First-principles data

Zr2PtAu3 (P4mm, no. 99), molybdenum on the zirconium site (next to 6 Au and 4 Pt), 1 out of 8 | optB88-vdW | DOS within ~0.4 eV of EF 0.504 states/eV per atom | DOS spin polarization near EF 1.98 % | net μ_spin per cell 0.609 μ_B | largest local magnetic moment (spin contribution) 0.839 μ_B